ZnCdSb2 (#29) by HSE06 -> calculated smallest valence-to-conduction band separation at the same k-point 0.94 eV
Nb2Mo3O14 (P21/m) by r2SCAN+U -> εs 28.3